r2SCAN ΔSCF on r2SCAN+rVV10 geometries gives a surface Si atom (bonded to 3 N, and to F of the adsorbate; 2.3 Å below the adsorbate-free surface's top heavy atom) beside reacted SiF4 (split into F3Si (on N) and F (on Si)) on amorphous Si3N4 with 4.3 NH2 and 4.3 NH per nm² (coverage 0.86 per nm²) (remark: its lab check passed, but had no case like this; one small patch, and a learned potential made the glass; the surface is metastable, as it has a lower form; other products may be lower) a Si 2p3/2 BE (vs. E_vac of the adsorbate-free surface, one-point calibration to experiment) of 105.62 eV, a XPS chemical shift of Si 2p3/2 from the substrate component of 0.39 eV, a Si 2p3/2 XPS shift due to initial-state effects, measured from the substrate's own peak of 0.07 eV and a ΔBE_final(Si 2p3/2) vs. substrate peak of 0.32 eV.
PBEsol ΔSCF on r2SCAN+rVV10 geometries gives a surface Si atom (bonded to 4 Ni and Si, and to O of the adsorbate; level with the adsorbate-free surface's top heavy atom) beside intact adsorbed WOCl4 on clean NiSi(010) slab (Miller indices referred to the Pnma cell with b shortest) (at a coverage of 0.89/nm²) (remark: its lab check passed, but had no case like this; the thin slab distorts; the surface is metastable, as it has a lower form; at best metastable, as a reacted form is lower) a BE(Si 2p3/2) relative to the Fermi edge with single-line experimental calibration of 100.03 eV and a XPS chemical shift of Si 2p3/2 from the substrate component of 0.26 eV.